Ta4Rh (I4/m, #87), -3% biaxial strain in the (001) plane by r²SCAN → density of states N(E) averaged over approximately E_F ± 0.2 eV 0.654 states/eV per atom, energy difference ΔE with respect to the unstrained lattice 31.00 meV/atom, average in-plane stress (tensile positive) -9.815 GPa
Pd2Ni3In2 (C2/m, #12), +3% shear strain between [100] and [010] by vdW-DF-cx → density of states N(E) averaged over approximately E_F ± 0.2 eV 0.718 states/eV per atom
L12 Fe3Ga, -0.75% uniaxial strain along [111] by r2SCAN+SOC → density of states N(E) averaged over approximately E_F ± 0.2 eV 0.379 states/eV per atom, largest on-site spin moment 2.505 μ_B, maximum absolute m_orb over all atomic sites 0.045 μ_B [expt.: unstrained Fe3Ga (Fm-3m): ordered moment = 2.18 μB (for Fe, 298 K, site D)]
TaCu5 (C2/m, #12) by PBEsol → density of states N(E) averaged over approximately E_F ± 0.2 eV 0.390 states/eV per atom, energy difference ΔE with respect to the P4/mmm phase 37.41 meV/atom
Ti3S4SeTe (P3m1, #156) by HSE06+D3(BJ) → density of states N(E) averaged over approximately E_F ± 0.2 eV 0.210 states/eV per atom
Cu8Si (I4/mmm, #139) by PBEsol (remark: doubtful: the k-mesh, or the interpolation on it, may be too coarse) → density of states N(E) averaged over approximately E_F ± 0.2 eV 0.267 states/eV per atom
GaBNSb (Cmm2, #35), on the lattice of GaBNAs by LDA → density of states N(E) averaged over approximately E_F ± 0.2 eV 0.112 states/eV per atom
NpFe2Si2 (I4/mmm, #139), +1.5% biaxial strain in the (001) plane by PBEsol+SOC (remark: doubtful) → density of states N(E) averaged over approximately E_F ± 0.2 eV 1.652 states/eV per atom, largest on-site spin moment 0.033 μ_B
Co2Pt2NiAl5 (Amm2) by SCAN+rVV10 → density of states N(E) averaged over approximately E_F ± 0.2 eV 0.380 states/eV per atom, spin polarisation in the vicinity of the Fermi level -9.61 %, largest on-site spin moment 1.060 μ_B
TaTi2 (Fd-3m, #227) by r2SCAN+SOC → density of states N(E) averaged over approximately E_F ± 0.2 eV 1.377 states/eV per atom, largest on-site spin moment 0.679 μ_B, maximum absolute m_orb over all atomic sites 0.045 μ_B
TiMo2S2Se4 (P3m1) by MS-B86bl → density of states N(E) averaged over approximately E_F ± 0.2 eV 0.239 states/eV per atom
Lu2BiO2 (I4/mmm, #139) by PBEsol → density of states N(E) averaged over approximately E_F ± 0.2 eV 0.112 states/eV per atom